Calculated properties

* amorphous InGaZnO₄ with a low mass density of 5.53 g cm⁻³, O atom (bonded to 1 Ga and 3 Zn; 3.79 Å from the defect) at interstitial H (charge -1; as a hydroxyl; nearest metals In at 2.5 Å, Ga at 2.5 Å, Ga at 2.6 Å, Zn at 2.6 Å and In at 3.1 Å): r2SCAN (remark: such values missed their lab check; a learned potential made the glass; metals trap two of the electrons, and in HSE06 such forms are almost never as stable as charge +1; includes a lasting rearrangement of the glass) quadrupole coupling C_Q of ¹⁷O 1.69 MHz, field-gradient asymmetry η 0.42